Task: estimate the r²SCAN+rVV10 result for (Mg, Si)-codoped GaN in the rocksalt structure (4.17% and 4.17% of cation sites, respectively) (stress-free, one quasi-random Ga44Mg2Si2N48 cell) (remark: not checked against measurements).
Answer: a-axis length 4.202 Å

Task: estimate the PBEsol + Landauer transport result for interstitial fluorine at an asymmetric 70° grain boundary in hexagonal close-packed ruthenium, boundary planes (10 6̄ 4̄ 1)/(8 6̄ 2̄ 9̄) (site ranked 1 of 79 from the most stable by a learned potential, 0.99 solute atoms per nm²) (remark: the same calculation in r2SCAN missed its lab check on pure metals' clean boundaries; the solute changed the boundary's structure).
Answer: solute-induced increase in specific grain boundary resistance 0 fΩ m², areal resistance 0.763 fΩ m², mean reflection coefficient for electrons arriving from the (10 6̄ 4̄ 1) grain 51.6 %, mean reflection coefficient for electrons arriving from the (8 6̄ 2̄ 9̄) grain 57.4 % and conductance per area from the Landauer formula 0.7145 ×10¹⁵ S/m²

Task: estimate the ωB97M-V//ωB97X-D3(BJ) result for cleavage of the free Ir(N₂) cation into Ir⁺ and a neutral N₂ fragment (remark: not checked against measurements; a ground state's spin is unsure).
Answer: dissociation energy D_0 1.65 eV

Task: estimate the r²SCAN on HSE06 geometries result for the point defect Cu_Ti in rutile TiO₂ (charge +2, spin 5/2, about C1 symmetry, nucleus: Ti with 6 O at 1.82 to 2.13 Å, 3.19 Å from the atom with the most spin) (remark: not checked against measurements; a lower, rearranged state exists).
Answer: ⁴⁷Ti quadrupolar coupling constant 18.6 MHz

Q: What does ωB97X-D3(BJ) give for the gas-phase reaction MoCl5 + Si(OCH3)(OSiH3)3 → Mo(CH3O)Cl4 + SiCl(OSiH3)3 (second reactant: a molecular model of a methoxy group; surface modeled: silica)?
A: The internuclear separation of the reacting Mo–Cl bond in the first reactant is 2.28 Å, the Mayer's bond order for the reacting molybdenum-chlorine bond in the first-listed reactant is 1.13, the q(Mo) (Hirshfeld, reactant 1) is 0.65 e, the r(Si-O) for the reacting bond of reactant 2 is 1.62 Å, the Mayer bond order in reactant 2 of the Si–O bond involved in the reaction is 1.24 and the net atomic charge of the reacting Si in reactant 2 by Hirshfeld partitioning is 0.6 e.

Task: estimate the r²SCAN-D4//ωB97X-D3(BJ) result for the gas-phase electron-impact dissociative ionization Ni(O₂CH) + e⁻ → O₂CH⁺ (rearranged) + Ni + 2e⁻ (remark: not checked against measurements; an electronic state is unsure).
Answer: thermodynamic threshold energy at 0 K 11.62 eV

Q: What does HSE06 hybrid DFT give for the point defect Ni_Hf in baddeleyite-type HfO₂ (net spin 2 μB at charge -2 and 1 μB at charge -3) (remark: such energies were too low in their lab check)?
A: The E_abs for electron photoemission to the conduction band from q = -3 (vertical) is 1.95 eV.

Q: What does LAK on r²SCAN geometries give for a Zn atom (bonded to 4 O; 3.75 Å from the defect) at an O vacancy holding one H (charge +1; as H on metal; the missing O was bonded to 1 In, 1 Ga and 1 Zn; nearest metals Ga at 1.7 Å, Zn at 2.1 Å, In at 2.3 Å, Zn at 2.8 Å and Zn at 3.0 Å) in glassy InGaZnO₄ (remark: such values missed their lab check; a learned potential made the glass)?
A: The ⁶⁷Zn quadrupole coupling C_Q (eQV_zz/h) is 13.0 MHz.

Task: estimate the r²SCAN+rVV10//rev-vdW-DF2 result for the bond scission of adsorbed CH₃N that gives CH₃* and N* on molybdenum (321) (remark: the same calculation in rev-vdW-DF2 missed its lab check).
Answer: activation energy from the adsorbed reactant 1.61 eV

Task: estimate the DD-r²SCAN result for the point defect Os_Si in Si (in its lowest form at each charge).
Answer: defect relaxation volume for q = 0 -1.7 Å3, formation energy sensitivity to equibiaxial tensile strain in the (001) plane for the defect with charge 0, ∂E_form/∂ε 13 meV/% and strain derivative of the defect formation energy under uniaxial tension along [110], charge state 0 6 meV/%

Q: What does optB88-vdW//r²SCAN+rVV10 give for the reaction HfCpCl3 → Hf(C5H5)Cl2* + Cl* (HfCpCl3 = trichloro(cyclopentadienyl)hafnium) on bare (100) face of TiN (1.16 nm² cell) (remark: r2SCAN+rVV10 missed its lab check on barriers)?
A: The surface reaction barrier starting from the adsorbed state is 0.49 eV and the apparent activation energy relative to the separated reactants is -1.94 eV.

Q: What does r²SCAN + T-matrix and Boltzmann transport give for Sc on Ga's site in β-Ga2O3 (C2/m) (octahedral Ga site, neutral, 1e20 defects/cm³, 300 K, relaxation-time approximation) (remark: this method missed its lab check)?
A: The vibrational frequency below which modes carry 50% of the phonon heat flux is 2.3 THz and the MFP at the 50% point of the phonon thermal conductivity accumulation function is 80 nm.

Task: estimate the ωB97M-V//ωB97X-D3(BJ) result for the gas-phase dissociative electron attachment e⁻ + InMe(NHtBu) → In(NHtBu) + CH3⁻ (remark: not checked against measurements).
Answer: thermodynamic threshold energy at 0 K 0.77 eV

Q: What does r2SCAN meta-GGA give for an O atom (bonded to 2 Ga and 1 Zn; 2.95 Å from the defect) at an O vacancy holding one H (charge +1; as H on metal; the missing O was bonded to 2 Ga and 2 Zn; nearest metals Zn at 1.6 Å, Zn at 1.9 Å, Ga at 3.1 Å, Zn at 3.1 Å and Ga at 3.2 Å) in a-Ga-Zn-O (cation ratio Ga:Zn = 1:1) (remark: not checked against measurements; a learned potential made the glass; includes a lasting rearrangement of the glass; without the cell's charged background, about 0.2 eV higher per unit of positive charge; with the core hole its sign may differ)?
A: The initial-state O 1s core-level shift (CLS) from the mean O binding energy in the defect-free film is 0.33 eV and the initial-state chemical shift of the O 1s XPS binding energy from the same atom's defect-free value is -0.05 eV.

Task: estimate the r²SCAN+rVV10 result for one titanium atom on free-standing graphene with a single carbon vacancy whose 3 rim atoms are replaced by nitrogen (where it lands) (remark: this method missed its lab check).
Answer: distance from the sheet's mid-plane 1.33 Å

Task: estimate the r²SCAN+rVV10 result for the etch step (*O)3Si(NH2) + HF(g) + H2O(g) → (*O)2SiF(NH2) + *OH + H2O(g) (HF breaking the Si-O back bond, with H2O as the proton's relay) on α-cristobalite SiO₂ cut along the (101) plane and hydroxylated to 4.9 Q³ Si–OH groups per nm² (1.63 nm² cell).
Answer: highest occupied level of the slab relative to the vacuum level before reaction -7.46 eV, vacuum-aligned LUMO level of the starting slab -1.41 eV, E_HOMO − E_vac of the slab (after the step, any gaseous product desorbed) -7.64 eV and E_LUMO − E_vac of the slab (after the step, any gaseous product desorbed) -1.40 eV

Task: estimate the optB88-vdW//r²SCAN+rVV10 result for the reaction AlCl3 → AlCl2* + Cl* at a full inhibitor layer of (dimethylamino)trimethylsilane (bound by SiMe3(NMe2) → SiC5H14N* + ½ H2; 2.0 per nm²), less one molecule per cell, on clean (110) facet of W (1.48 nm² cell) (remark: not checked against measurements).
Answer: apparent activation energy relative to the separated reactants -2.79 eV, surface reaction barrier starting from the adsorbed state 0.11 eV and reaction energy to the adsorbed products, relative to the separated reactants -2.83 eV

Q: What does HSE06 on r²SCAN geometries give for a Zn atom (neighbours O at 2.00, 2.01, 2.05, 2.07 and 2.30 Å; H at 1.75 Å; nearest metal Ga at 2.99 Å; 1.75 Å from the defect) at interstitial H (charge 0; as H on metal; nearest metals Zn at 1.7 Å, Ga at 2.1 Å, Ga at 2.6 Å, Ga at 2.7 Å and Ga at 3.1 Å) in non-crystalline In–Ga–Zn oxide with [In]:[Ga]:[Zn] = 1:4:1 (remark: a learned potential made the glass; this form is never the stable one in HSE06)?
A: The spin-up minus spin-down s-electron count in the atomic PAW sphere is 0.001 electrons, the p-projected spin density integrated over the atomic PAW sphere is 0.015 electrons and the atomic d spin population ρd within the PAW radius is 0.060 electrons.

Q: What does r²SCAN+rVV10 give for the ligand transfer F* + Hhfac → hfac* + HF, which hands hfac to the added Hf atom (originally bonded to 6 F) on HfF4(100) with one added HfF4 unit (1.52 nm² cell) (remark: this method missed its lab check on barriers; a lower path may exist; the product has a lower form)?
A: The maximum energy climb along the path through desorption, from any state to a later one is 1.05 eV.

Q: What does harmonic transition-state theory on r²SCAN+rVV10//rev-vdW-DF2 give for the decomposition of surface-bound C₂H₂ to 2 surface-bound CH fragments on the Rh(111) facet (remark: the same calculation in rev-vdW-DF2 missed its lab check on barriers; the slab's lower magnetic state isn't used)?
A: The log10 kf(200 °C) in s⁻¹ is 6.3, the log10 kf(300 °C) in s⁻¹ is 7.4, the log10 kf(400 °C) in s⁻¹ is 8.2, the log10(k_rev/s⁻¹) at 300 °C, per site at unit coverages is 2.1 and the log10 of the reactive sticking coefficient at 300 °C is 0.0.

Task: estimate the r2SCAN meta-GGA result for an excess carbon atom in a-Ta₃₆Si₁₄N₅₀ (in one cell, at the most stable site, with nearby atoms Si 1.91, Ta 2.09, Ta 2.25, Ta 2.29, Ta 2.30 Å away) (remark: a learned potential made the glass).
Answer: C vibrational frequency (frozen host, lowest of three modes) 399 1/cm, median of the three carbon vibration frequencies in the frozen-host approximation 624 1/cm and highest of the three normal-mode frequencies of carbon in a rigid host 659 1/cm

Task: estimate the r²SCAN+rVV10//rev-vdW-DF2 result for SiH₄ coadsorbed with acac on Ir(111) (acac preadsorbed at 3.1 nm⁻²) (1.61 nm² cell, acac: acetylacetonate) (remark: the layer has a lower arrangement that the search missed; the search may have missed a lower arrangement of the layer; a rough estimate, and no saddle).
Answer: molecular penetration barrier of the covering layer, gas-phase reference 0.18 eV

Q: What does ωB97M-V/SMD//B3LYP-D4 give for ethylenediamine-mediated aqueous Si–N bond hydrolysis in the Si(NHSiH₃)₂(OH)-NHSiH₃ cluster model of SiN_x (3 further explicit waters, etchant at 1 mol/L, an alternative to the lowest path found, associative path) (remark: this method missed its lab check; ωB97M-V's Si-N barriers are far below those from measured etch rates)?
A: The Gibbs free energy barrier at 25 °C (largest rise from the reactants or any preceding minimum) is 63.4 kJ/mol.

Task: estimate the DFT (PBEsol) result for Hg₂AsF₆ (C2/m) (r2SCAN structure, axes a < c < b) (remark: without dispersion, so weakly bound layers or chains may lie too far apart).
Answer: ⟨vF⟩ 12.1 ×10⁵ m/s

Q: What does harmonic transition-state theory on optB88-vdW//rev-vdW-DF2 give for the surface reaction Al(CH₃)₂* + ScBr₃* ⟶ Al(CH₃)₂Br* + ScBr₂* on the Al/Sc-terminated Al₃Sc(111) slab (remark: the same calculation in rev-vdW-DF2 missed its lab check on barriers; the saddle is only one stage's, and another may be higher; a lower path, on which other bonds change too, may exist; DFT didn't follow the whole path)?
A: The log10 of the forward reaction rate per site in s⁻¹ at unit coverages and 200 °C is 0.6, the log10 of the forward reaction rate per site in s⁻¹ at unit coverages and 300 °C is 2.6, the log10 of the forward reaction rate per site in s⁻¹ at unit coverages and 400 °C is 4.1 and the log10(k_rev/s⁻¹) at 300 °C, per site at unit coverages is 10.4.

Q: What does PBE0-D3(BJ)//ωB97X-D3(BJ) give for the gas-phase reaction WF6 + Si(OOH)(OSiH3)3 → W(OOSi(OSiH3)3)F5 + HF (second reactant: a molecular model of a hydroperoxide; surface modeled: silica) (remark: not checked against measurements)?
A: The 298 K activation enthalpy for the singlet channel measured from the separated-reactant asymptote is 69.8 kJ/mol.

Q: What does DFT (PBEsol) give for randomly distributed substitutional Si on Ti sites in TiSi₂ (Fddd) (2.9 per 100 lattice sites, or 9% of the Ti sites)?
A: The minimum interatomic distance r_min for Ti-Ti pairs is 3.11 Å, the minimum interatomic distance r_min for Ti-Si pairs is 2.47 Å and the minimum interatomic distance r_min for Si-Si pairs is 2.36 Å.

Task: estimate the r2SCAN meta-GGA result for a free-standing 5.01 nm thick (100) film of Cu (Fm-3m) (28 atomic layers).
Answer: optimized spacing between layers 1 and 2, counted from the top surface 1.741 Å, optimized spacing between layers 2 and 3, counted from the top surface 1.800 Å and optimized spacing between layers 3 and 4, counted from the top surface 1.794 Å

Q: What does harmonic transition-state theory on RPBE//rev-vdW-DF2 give for the NiSi₂(111) surface reaction SiH₃N(C(CH₃)(NCH(CH₃)₂))(CH(CH₃)₂) → iPr-amd + SiH₃ (Si termination, all species adsorbed) (iPr-amd: N,N'-diisopropylacetamidinate) (remark: the reactant is unbound in this method, so this means little)?
A: The log10 kf(200 °C) in s⁻¹ is 2.3, the log10 kf(300 °C) in s⁻¹ is 3.8 and the log10 kf(400 °C) in s⁻¹ is 4.8.

Q: What does r²SCAN+rVV10 give for bis(dimethylamino)dimethylsilane adsorbed on hydroxylated monoclinic ZrO2(-111), with 4.5 bridging OH per nm² (1.33 nm² cell) (remark: includes a rearrangement of the surface)?
A: The closest N···Zr contact, N of the molecule to Zr of the surface is 2.59 Å, the maximum relative elongation of the molecule's Si–N bonds on adsorption is 4 % and the Bader net charge of the adsorbate is 0.07 e.

Q: What does RPBE on r²SCAN geometries give for vacancy-mediated Al diffusion in MoP (P6̄m2) (on Mo's site, paired with a vacancy of Mo) (remark: the same calculation in r2SCAN missed its lab check; a structure wasn't relaxed in its final electronic state; a saddle isn't fully relaxed)?
A: The extrinsic diffusion activation energy (fixed vacancy concentration) is 3.48 eV.

Q: What does ωB97X-D3(BJ) give for gaseous Ru(PF3)3⁺ (doublet, cation of: tris(trifluorophosphine)ruthenium)?
A: The Hirshfeld charge on Ru is 0.28 e, the least positive Hirshfeld charge on one trifluorophosphine ligand is 0.22 e, the most positive Hirshfeld charge on one trifluorophosphine ligand is 0.25 e, the Hirshfeld spin density on Ru is 0.96 and the Hirshfeld spin population on each trifluorophosphine ligand is 0.01.